Computed values

At the LDA level, wurtzite GaN with Zn on 18.8% of the cation sites and compensating vacancies on 6.25% of the N sites (stress-free, one quasi-random Ga39Zn9N45 cell) (remark: not checked against measurements; the gap is narrow, which makes responses unsure) shows an ε⊥(0) relative to c at fixed strain of 10.07 and a c-axis static dielectric constant, strain-clamped of 11.23. At the r2SCAN level, wurtzite-structure AlN with 16.7% of its cation sites occupied by B ((0001) film at +2% biaxial strain, one quasi-random Al40B8N48 cell) (remark: not checked against measurements) shows an ε⊥(0) relative to c at fixed strain of 11.06 and a c-axis static dielectric constant, strain-clamped of 10.30. At the r2SCAN level, strontium- and hafnium-codoped wurtzite GaN, with 12.5% and 12.5% of cation sites occupied, respectively (stress-free, one quasi-random Ga36Sr6Hf6N48 cell) (remark: not checked against measurements) shows an ε⊥(0) relative to c at fixed strain of 11.53 and a c-axis static dielectric constant, strain-clamped of 13.00. At the HSE06 level, wurtzite-structure AlN with 8.33% of its cation sites occupied by Ga (stress-free, one quasi-random Al44Ga4N48 cell) shows an ε⊥(0) relative to c at fixed strain of 7.85 and a c-axis static dielectric constant, strain-clamped of 9.21. According to r2SCAN, wurtzite AlN with Nd on 4.17% of the cation sites (stress-free, one quasi-random Al46Nd2N48 cell) has an ε⊥(0) relative to c at fixed strain of 8.38 and a c-axis static dielectric constant, strain-clamped of 9.91. According to LDA, boron- and lutetium-codoped wurtzite AlN, with 8.33% and 8.33% of cation sites occupied, respectively (stress-free, one quasi-random Al40B4Lu4N48 cell) has an ε⊥(0) relative to c at fixed strain of 9.17 and a c-axis static dielectric constant, strain-clamped of 10.79. At the r2SCAN level, magnesium- and tantalum-codoped wurtzite AlN, with 25% and 12.5% of cation sites occupied, respectively ((0001) film at +3% biaxial strain, one quasi-random Al30Mg12Ta6N48 cell) (remark: not checked against measurements) shows an ε⊥(0) relative to c at fixed strain of 9.47 and a c-axis static dielectric constant, strain-clamped of 13.05. At the r2SCAN level, wurtzite-structure ZnO with 66.7% of its cation sites occupied by Mg (stress-free, one quasi-random Mg32Zn16O48 cell) (remark: not checked against measurements) shows an ε⊥(0) relative to c at fixed strain of 6.23 and a c-axis static dielectric constant, strain-clamped of 7.40.